Simulation summary

Compound	Case	Theory	Remark	O–N distance [Å]	Maximum harmonic wavenumber ν̃_max of the defect atoms, host held fixed [1/cm]	AIM charge q(O) of that atom [e]	AIM charge q(N) of that atom [e]
one N atom replacing one O atom in amorphous Ga-Zn oxide (Ga:Zn atomic ratio 1:5)	charge +1, as N bonded to an O, with O bonded to Zn at 1.89 Å, Zn at 1.89 Å, and N bonded to Zn at 1.92 Å, Zn at 1.93 Å, Zn at 1.96 Å	r2SCAN meta-GGA	a learned potential made the glass; the holes would rather be in the valence band	1.507	811	-0.90	-0.84
N on O's site in amorphous InGaZnO4	charge +1, as N bonded to an O, with O bonded to Ga at 2.04 Å, In at 2.24 Å, and N bonded to Ga at 1.93 Å, Zn at 1.99 Å, In at 2.29 Å	r2SCAN meta-GGA	a learned potential made the glass	1.525	769	-0.91	-0.90